Computed values

r²SCAN run on Ga8GeSi7O28 [P1, triclinic] finished: magnetization M = 0.00 μB per atom
r²SCAN run on Ni3Pt2 [Cmmm, orthorhombic] finished: magnetization M = 0.68 μB per atom
DFT-LDA run on Ta2W5 [R-3m] finished: magnetization M = 0.00 μB per atom
r²SCAN run on MgZn4S5 [I-4, tetragonal] finished: magnetization M = 0.00 μB per atom
r2SCAN+U+rVV10 run on ZnMnO3 [R-3] finished: magnetization M = 0.60 μB per atom
r²SCAN run on Pt11ZnGe24 [P2/m] finished: magnetization M = 0.00 μB per atom
HSE run on RbKSiS3 [C2/m, monoclinic] finished: magnetization M = 0.00 μB per atom
r²SCAN run on Pt2ZnAl [P4/mmm, tetragonal] finished: magnetization M = 0.00 μB per atom
r²SCAN run on BaNi2Al5 [Immm, orthorhombic] finished: magnetization M = 0.00 μB per atom
r2SCANh run on Mg8Ga16Si8SbAs31 [Cm, monoclinic] finished: magnetization M = 0.00 μB per atom
r²SCAN run on Sr16Ru15O48 [P-1, triclinic] (remark: the magnetic order is undecided) finished: magnetization M = 0.38 μB per atom
r²SCAN run on Hf2NbC3 [Pnma] finished: magnetization M = 0.00 μB per atom
r2SCAN+rVV10 run on Cs2Sr2(CO3)3 [I213, cubic] finished: magnetization M = 0.00 μB per atom
r²SCAN run on gadolinium indate (GdInO3) [Ibca, orthorhombic] finished: magnetization M = 0.00 μB per atom
r²SCAN run on Nb2B3 [Cmcm, orthorhombic] finished: magnetization M = 0.00 μB per atom
r2SCAN+rVV10 run on Eu2PdGe [Amm2] finished: magnetization M = 3.55 μB per atom